compound, symmetry, method, magnetic moment [μB/atom]
Mn2AlB2 MAB phase, Cmmm, DFT (LDA), 0.1